- DyKSe4 in P4/nbm: DD-r2SCANH (remark: 4f levels left out) excess of the least direct gap over the band gap by DD-r2SCANH 1.01 eV
- BaBi2O6 in P-31m: DD-r2SCANH with spin-orbit coupling excess of the least direct gap over the band gap by DD-r2SCANH 0.02 eV
- FKNb2O6Sr in Ima2: DD-r2SCANH with spin-orbit coupling excess of the least direct gap over the band gap by DD-r2SCANH 0.22 eV
- GaTiTaO6 in Pna21: DD-r2SCANH with spin-orbit coupling excess of the least direct gap over the band gap by DD-r2SCANH 0.05 eV
- Cu4(SO4)Te in P213: DD-r2SCANH with spin-orbit coupling excess of the least direct gap over the band gap by DD-r2SCANH 0.07 eV
- wurtz-stannite Ag2HgGeS4 in Pmn21: DD-r2SCANH with spin-orbit coupling excess of the least direct gap over the band gap by DD-r2SCANH 0.00 eV
- Ga8O5(BO4)(BO3)3 in Cm: DD-r2SCANH with spin-orbit coupling excess of the least direct gap over the band gap by DD-r2SCANH 0.02 eV
- B3 AlAs: DD-r2SCANH with spin-orbit coupling excess of the least direct gap over the band gap by DD-r2SCANH 0.93 eV
- Sc2Se2Te in Immm: DD-r2SCANH with spin-orbit coupling excess of the least direct gap over the band gap by DD-r2SCANH 0.68 eV
- BO3Tm in Ama2: DD-r2SCANH (remark: 4f levels left out) excess of the least direct gap over the band gap by DD-r2SCANH 0.77 eV
- Ho3O6Sc in R-3: DD-r2SCANH (remark: 4f levels left out) excess of the least direct gap over the band gap by DD-r2SCANH 0.00 eV
- BiO4Sc in P2/c: DD-r2SCANH with spin-orbit coupling excess of the least direct gap over the band gap by DD-r2SCANH 0.03 eV
- Sc4Ga4O11 in P1: DD-r2SCANH with spin-orbit coupling excess of the least direct gap over the band gap by DD-r2SCANH 0.15 eV
- Mg3S2Se in Cc: DD-r2SCANH with spin-orbit coupling excess of the least direct gap over the band gap by DD-r2SCANH 0.00 eV
- rock-salt YN in Fm-3m: DD-r2SCANH with spin-orbit coupling excess of the least direct gap over the band gap by DD-r2SCANH 0.40 eV
- ordered Cd0.75Zn0.25S in I-42m: DD-r2SCANH with spin-orbit coupling excess of the least direct gap over the band gap by DD-r2SCANH 0.00 eV